We ran DFT (PBEsol) on a (110) film of Li2GaPTe (about 10 Å thick (on the ordered crystal's own axes), with Cu for the outermost Li) (remark: doubtful) and found that its near-Fermi-level density of states (DOS, window half-width ≈ 0.2 eV) is 0.326 states/eV per atom.

We ran DFT (PBE) on the (100) facet of ordered Hf$_{0.5}$Zr$_{0.5}$Si$_2$ (Pmma) (d$_{slab}$ = 5.5 Å) and found that its near-Fermi-level density of states (DOS, window half-width ≈ 0.2 eV) is 0.480 states/eV per atom.

We ran vdW-DF-C09 on the (100) surface of Ti2Mo2CN (I-4m2) (8.4 Å film) and found that its near-Fermi-level density of states (DOS, window half-width ≈ 0.2 eV) is 0.725 states/eV per atom.

When the (10-10) surface of Ti3CN2 (P-3m1) (10.4 Å film) is calculated with DFT (PBE) (remark: doubtful: the average over energy may be far from the value at the Fermi level itself, and can even change the other way), the near-Fermi-level density of states (DOS, window half-width ≈ 0.2 eV) is 0.385 states/eV per atom.

We ran DFT (PBE) on face-centered cubic gold and found that its near-Fermi-level density of states (DOS, window half-width ≈ 0.2 eV) is 0.284 states/eV per atom and its average Fermi velocity is 13.35 10⁵ m/s.

We ran r2SCAN meta-GGA on the (010) facet of PdPtSi (C2/m) (d$_{slab}$ = 5.9 Å) and found that its near-Fermi-level density of states (DOS, window half-width ≈ 0.2 eV) is 0.323 states/eV per atom.

When the (110) facet of tetragonal tungsten disilicide (I4/mmm) (d$_{slab}$ = 4.5 Å) is calculated with DFT (PBEsol), the near-Fermi-level density of states (DOS, window half-width ≈ 0.2 eV) is 0.711 states/eV per atom.

We ran r2SCAN meta-GGA on a slab cut parallel to the (001) plane of tantalum monoboride (TaB) (thickness: approx. 8 Å) and found that its near-Fermi-level density of states (DOS, window half-width ≈ 0.2 eV) is 0.218 states/eV per atom.

When the (001) facet of FeB-type titanium monosilicide (Pnma) (d$_{slab}$ = 9.8 Å) is calculated with DFT (PBE), the near-Fermi-level density of states (DOS, window half-width ≈ 0.2 eV) is 0.822 states/eV per atom.

We ran DFT (PBE) on Cd$_2$SnTe$_3$ (I4/mmm) and found that its near-Fermi-level density of states (DOS, window half-width ≈ 0.2 eV) is 0.279 states/eV per atom.

We ran r2SCAN meta-GGA on Co$_2$P$_2$Sr (I4/mmm) and found that its near-Fermi-level density of states (DOS, window half-width ≈ 0.2 eV) is 0.531 states/eV per atom, its spin polarization near the Fermi level is 30.00 % and its highest spin moment of any atom is 0.479 Bohr magnetons.

We ran r2SCAN meta-GGA on Ta2WMo2 (Fmmm) and found that its near-Fermi-level density of states (DOS, window half-width ≈ 0.2 eV) is 0.529 states/eV per atom.

We ran RPBE on the (001) surface of AgAl (I41/amd) (12.5 Å film) (remark: doubtful) and found that its near-Fermi-level density of states (DOS, window half-width ≈ 0.2 eV) is 0.449 states/eV per atom.

When delta-tungsten mononitride is calculated with PW91, the near-Fermi-level density of states (DOS, window half-width ≈ 0.2 eV) is 0.524 states/eV per atom and the average Fermi velocity is 6.925 10⁵ m/s.

We ran DFT (PBEsol) on the (11$\bar{2}$0) facet of Pb$_2$W (P6$_2$22) (d$_{slab}$ = 10.2 Å) and found that its near-Fermi-level density of states (DOS, window half-width ≈ 0.2 eV) is 0.749 states/eV per atom.

When Ru$_2$TaTi (P4/mmm) is calculated with r2SCAN+rVV10, the near-Fermi-level density of states (DOS, window half-width ≈ 0.2 eV) is 0.860 states/eV per atom and the average Fermi velocity is 3.011 10⁵ m/s.

We ran PW91 on the (100) facet of Co$_2$Cu (I4/mmm) (d$_{slab}$ = 6.4 Å) and found that its near-Fermi-level density of states (DOS, window half-width ≈ 0.2 eV) is 0.903 states/eV per atom, its spin polarization near the Fermi level is -64.30 % and its highest spin moment of any atom is 1.833 Bohr magnetons.

When the (001) surface of Pd2Ni3 (C2/m) (10.9 Å film) is calculated with DFT (PBE), the near-Fermi-level density of states (DOS, window half-width ≈ 0.2 eV) is 1.568 states/eV per atom, the spin polarization near the Fermi level is -78.30 % and the highest spin moment of any atom is 0.864 Bohr magnetons.

When the (001) facet of bcc iron (d$_{slab}$ = 8.4 Å) is calculated with optB88-vdW, the near-Fermi-level density of states (DOS, window half-width ≈ 0.2 eV) is 1.484 states/eV per atom, the spin polarization near the Fermi level is -23.86 % and the highest spin moment of any atom is 2.849 Bohr magnetons.

We ran DFT (PBEsol) on the (001) facet of cubic GaS$_8$V$_4$ (d$_{slab}$ = 9.6 Å) and found that its near-Fermi-level density of states (DOS, window half-width ≈ 0.2 eV) is 0.540 states/eV per atom, its spin polarization near the Fermi level is 4.79 % and its highest spin moment of any atom is 0.961 Bohr magnetons.

We ran DFT-LDA on the (110) facet of β-lithium aluminide (d$_{slab}$ = 4.5 Å) and found that its near-Fermi-level density of states (DOS, window half-width ≈ 0.2 eV) is 0.325 states/eV per atom.

We ran DFT-LDA on a (10-10) film of MnSb (about 10 Å thick, with P for the outermost Sb) and found that its near-Fermi-level density of states (DOS, window half-width ≈ 0.2 eV) is 0.841 states/eV per atom, its spin polarization near the Fermi level is -13.92 % and its highest spin moment of any atom is 3.150 Bohr magnetons.

We ran r2SCAN meta-GGA on the (101) surface of PdPb2 (I4/mcm) (4.5 Å film) and found that its near-Fermi-level density of states (DOS, window half-width ≈ 0.2 eV) is 0.467 states/eV per atom.

We ran DFT-LDA on a slab cut parallel to the (0001) plane of IrMn$_3$ (thickness: approx. 8 Å) and found that its near-Fermi-level density of states (DOS, window half-width ≈ 0.2 eV) is 1.133 states/eV per atom.